Crystal; Case; Theory; Remark; Number of vacant N sites left; Number of vacant O sites left; Number of vacant Si sites left
Si2N2O (disilicon dinitride oxide); recoiling N atom, sinoite-type, c < b < a setting, 3-coordinated by Si, 200-atom cell, T = 0 K, PKA direction ~3° from [010], 26° from the closest bond direction, passing 0.6 Å from the N atom 2.8 Å ahead, one run, E_PKA = 27.1 eV; r2SCAN molecular dynamics; an atom ends near the limit at which its site counts as vacant; 1; 0.00; 0.00